DFT results

compound, symmetry, method, remark, result
osmium (Os), P63/mmc, PBEsol on rescaled r2SCAN geometries, not checked against measurements, ballistic conductance per cross-sectional area of the bulk crystal for [2-1-10] transport at room temperature 1.19 ×10¹⁵ S/m²
tungsten (W), Im-3m, PBEsol on rescaled r2SCAN geometries, not checked against measurements, ballistic conductance per cross-sectional area of the bulk crystal for [001] transport at room temperature 0.989 ×10¹⁵ S/m²